First-principles data

Compound  Symmetry  Case  Method  Static relative permittivity  expt.
trigonal LaZnKH6  P3m1  +3% shear deformation between [0001] and [1-100]  DFT-PBEsol  25  -
Mg2Zn2S3Se  P3m1  -  DFT-PBE  8  -
rhombohedral ordered Sc0.5Ga0.5N  R-3m  (0001) plane strained biaxially by -1%  DFT-PBE  48  -
orthorhombic PtNa2O2  Immm  -  DFT-PBE  9  -
hexagonal tungsten dinitride  P-6m2  +2% [1-100] uniaxial strain, lateral dimensions fixed  DFT-PBEsol  14  -
tetragonal ordered Ga0.2Al0.8P  I-4m2  (001) plane strained biaxially by -0.5%  DFT-PBE  11  -
orthorhombic indium oxide bromide  Pmmn  +4.5% [010] uniaxial strain, lateral dimensions fixed  PBE+D3(BJ)  8  -
alpha-quartz silicon(IV) oxide  P3121  -  DFT-PBEsol  5  static permittivity = 4.34 (quartz)